First-principles data

At the HSE level, $\mathrm{Ga_{As}}$-$\mathrm{S_{As}}$ in zinc blende GaAs (lowest-energy structure taken separately for each charge) shows a defect level E(0/-1) − E$_v$, hydrostatic strain with ΔV/V₀ = -1.5% of 0.509 eV, a defect level E(0/-1) − E$_v$, hydrostatic strain with ΔV/V₀ = +1.5% of 0.500 eV, an ε(0/-1) − E$_{VBM}$ at -2% (001) biaxial strain, lowest-energy orientation of 0.495 eV, an ε(0/-1) − E$_{VBM}$ at +2% (001) biaxial strain, lowest-energy orientation of 0.397 eV, an ε(0/-1) − E$_{VBM}$ for the lowest-energy orientation under [110] uniaxial stress at -1% strain of 0.482 eV and an ε(0/-1) − E$_{VBM}$ for the lowest-energy orientation under [110] uniaxial stress at +1% strain of 0.487 eV. At the HSE level, $\mathrm{Cl_{O}}$-$\mathrm{Si_{Al}}$ in sapphire (Al$_2$O$_3$) (lowest-energy structure taken separately for each charge) (remark: the pair may not be bound; its two charges lie on unlike sites or axes; not checked against measurements) shows a defect level E(+2/0) − E$_v$, hydrostatic strain with ΔV/V₀ = -1.5% of 6.211 eV, a defect level E(+2/0) − E$_v$, hydrostatic strain with ΔV/V₀ = +1.5% of 6.002 eV, an ε(+2/0) − E$_{VBM}$ at -2% biaxial (001) strain of 6.303 eV, an ε(+2/0) − E$_{VBM}$ at +2% biaxial (001) strain of 5.672 eV, an ε(+2/0) − E$_{VBM}$ for the lowest-energy orientation under [100] uniaxial stress at -1% strain of 6.134 eV and an ε(+2/0) − E$_{VBM}$ for the lowest-energy orientation under [100] uniaxial stress at +1% strain of 6.021 eV. At the HSE level, Mg on Ga's site next to interstitial Ga in beta-Ga2O3 (space group C2/m) (in its lowest form at each charge) (remark: not checked against measurements) shows a defect level E(+2/0) − E$_v$, hydrostatic strain with ΔV/V₀ = -1.5% of 4.264 eV, a defect level E(+2/0) − E$_v$, hydrostatic strain with ΔV/V₀ = +1.5% of 4.057 eV, an ε(+2/0) − E$_{VBM}$ at -2% biaxial (001) strain of 4.277 eV, an ε(+2/0) − E$_{VBM}$ under [100] uniaxial stress at -1% strain of 4.180 eV and an ε(+2/0) − E$_{VBM}$ under [100] uniaxial stress at +1% strain of 4.139 eV. At the HSE level, $\mathrm{Vac_{Ge}}$-$\mathrm{F_{i}}$ in diamond-cubic Ge (space group Fd$\bar{3}$m) (lowest-energy structure taken separately for each charge) (remark: the spin is unsure) shows a defect level E(0/-1) − E$_v$, hydrostatic strain with ΔV/V₀ = -1.5% of 0.313 eV, a defect level E(0/-1) − E$_v$, hydrostatic strain with ΔV/V₀ = +1.5% of 0.287 eV, an ε(0/-1) − E$_{VBM}$ for the lowest-energy orientation under [110] uniaxial stress at -1% strain of 0.316 eV and an ε(0/-1) − E$_{VBM}$ for the lowest-energy orientation under [110] uniaxial stress at +1% strain of 0.254 eV. According to HSE, S on N's site next to S on N's site in wurtzite AlN (space group P63mc) (in its lowest form at each charge) (remark: its two charges lie on unlike sites or axes; not checked against measurements) has a defect level E(0/-1) − E$_v$, hydrostatic strain with ΔV/V₀ = -1.5% of 5.554 eV, a defect level E(0/-1) − E$_v$, hydrostatic strain with ΔV/V₀ = +1.5% of 5.415 eV, an ε(0/-1) − E$_{VBM}$ at -2% biaxial (001) strain of 5.811 eV, an ε(0/-1) − E$_{VBM}$ at +2% biaxial (001) strain of 5.149 eV, an ε(0/-1) − E$_{VBM}$ for the lowest-energy orientation under [100] uniaxial stress at -1% strain of 5.543 eV and an ε(0/-1) − E$_{VBM}$ for the lowest-energy orientation under [100] uniaxial stress at +1% strain of 5.445 eV. At the HSE level, $\mathrm{C_{O}}$-$\mathrm{Si_{Zr}}$ in baddeleyite (ZrO$_2$) (lowest-energy structure taken separately for each charge) (remark: its two charges lie on unlike sites or axes; not checked against measurements) shows a defect level E(+2/-2) − E$_v$, hydrostatic strain with ΔV/V₀ = -1.5% of 3.549 eV, a defect level E(+2/-2) − E$_v$, hydrostatic strain with ΔV/V₀ = +1.5% of 3.461 eV, an ε(+2/-2) − E$_{VBM}$ at -2% biaxial (001) strain of 3.533 eV, an ε(+2/-2) − E$_{VBM}$ at +2% biaxial (001) strain of 3.499 eV, an ε(+2/-2) − E$_{VBM}$ under [100] uniaxial stress at -1% strain of 3.508 eV and an ε(+2/-2) − E$_{VBM}$ under [100] uniaxial stress at +1% strain of 3.485 eV.